First-principles data

At the r²SCAN+U level, triclinic Ba2Ag2CuMgF14 (space group P-1) shows a minimum Cu–F interatomic distance of 1.91 Å, a minimum Mg–F interatomic distance of 2.02 Å, a minimum Ag–F interatomic distance of 2.06 Å and a minimum Ba–F interatomic distance of 2.66 Å. At the DFT (r2SCAN) level, LaCuF6 (space group R-3) shows a minimum Cu–F interatomic distance of 1.88 Å and a minimum La–F interatomic distance of 2.36 Å. At the DFT (r2SCAN) level, orthorhombic YIrGe (space group Pnma) shows a minimum Ir–Ge interatomic distance of 2.54 Å and a minimum Y–Ge interatomic distance of 2.96 Å. According to DFT (r2SCAN), hexagonal La2HTe2F (space group P-6m2) has a minimum La–F interatomic distance of 2.47 Å, a minimum La–H interatomic distance of 2.47 Å and a minimum La–Te interatomic distance of 3.31 Å. At the DFT (r2SCAN) level, tetragonal YAl11 (space group I4_1/amd) shows a shortest Al–Al distance of 2.64 Å and a minimum Y–Al interatomic distance of 3.40 Å. According to DFT (r2SCAN), tetragonal Na2CuSiS4 (space group I-4) has a minimum Si–S interatomic distance of 2.13 Å, a minimum Cu–S interatomic distance of 2.28 Å and a minimum Na–S interatomic distance of 2.73 Å. At the DFT (r2SCAN) level, tetragonal CaRh2Sn2 (space group P4/nmm) shows a minimum Rh–Sn interatomic distance of 2.59 Å and a minimum Ca–Sn interatomic distance of 3.38 Å. At the DFT (r2SCAN) level, cubic CaLaNi4 (space group F-43m) shows a shortest Ni–Ni distance of 2.54 Å, a minimum Ca–Ni interatomic distance of 2.99 Å and a minimum La–Ni interatomic distance of 2.99 Å.